Simulation summary

formula & symmetry & method & result \\
\hline
BaAg2As2 & I4/mmm & r2SCAN meta-GGA & average atomic basin volume of barium from Bader analysis 26.1 Å3; average atomic basin volume of silver from Bader analysis 20.8 Å3; average atomic basin volume of arsenic from Bader analysis 25.0 Å3 \\
TaI2Cl2 & Immm & r²SCAN+rVV10 & average atomic basin volume of tantalum from Bader analysis 13.8 Å3; average atomic basin volume of iodine from Bader analysis 39.1 Å3; average atomic basin volume of chlorine from Bader analysis 29.3 Å3 \\
Ba2AgGaSe5 & Cmc21 & r²SCAN+rVV10 & average atomic basin volume of silver from Bader analysis 21.0 Å3; average atomic basin volume of barium from Bader analysis 26.8 Å3; average atomic basin volume of gallium from Bader analysis 14.5 Å3; average atomic basin volume of selenium from Bader analysis 32.1 Å3 \\
Bi3TiO7 & C222_1 & r2SCAN meta-GGA & average atomic basin volume of bismuth from Bader analysis 17.0 Å3; average atomic basin volume of titanium from Bader analysis 7.2 Å3; average atomic basin volume of oxygen from Bader analysis 13.7 Å3 \\
RbCdPuTe3 & Cmcm & r²SCAN+rVV10 & average atomic basin volume of rubidium from Bader analysis 29.6 Å3; average atomic basin volume of cadmium from Bader analysis 22.4 Å3; average atomic basin volume of plutonium from Bader analysis 23.2 Å3; average atomic basin volume of tellurium from Bader analysis 47.0 Å3 \\
Li6Co2O7 & P-1 & r²SCAN+U & average atomic basin volume of lithium from Bader analysis 2.9 Å3; average atomic basin volume of cobalt from Bader analysis 6.7 Å3; average atomic basin volume of oxygen from Bader analysis 13.6 Å3 \\
Co2NiGa4 & I4/mmm & r2SCAN meta-GGA & average atomic basin volume of cobalt from Bader analysis 12.6 Å3; average atomic basin volume of nickel from Bader analysis 12.6 Å3; average atomic basin volume of gallium from Bader analysis 13.4 Å3 \\
AgPd2Se4 & Fd-3m & r2SCAN meta-GGA & average atomic basin volume of silver from Bader analysis 23.8 Å3; average atomic basin volume of palladium from Bader analysis 16.1 Å3; average atomic basin volume of selenium from Bader analysis 24.9 Å3 \\
SrCo2Al3 & Cmcm & r2SCAN meta-GGA & average atomic basin volume of strontium from Bader analysis 19.3 Å3; average atomic basin volume of cobalt from Bader analysis 23.3 Å3; average atomic basin volume of aluminum from Bader analysis 13.0 Å3 \\
EuSn2I6 & R-3m & r²SCAN+rVV10 & average atomic basin volume of europium from Bader analysis 21.7 Å3; average atomic basin volume of tin from Bader analysis 25.4 Å3; average atomic basin volume of iodine from Bader analysis 49.9 Å3 \\
Mg3Pd & Pnma & r2SCAN meta-GGA & average atomic basin volume of magnesium from Bader analysis 8.8 Å3; average atomic basin volume of palladium from Bader analysis 52.9 Å3 \\
Sc4FePd & C2/c & r2SCAN meta-GGA & average atomic basin volume of scandium from Bader analysis 14.5 Å3; average atomic basin volume of iron from Bader analysis 27.1 Å3; average atomic basin volume of palladium from Bader analysis 37.0 Å3 \\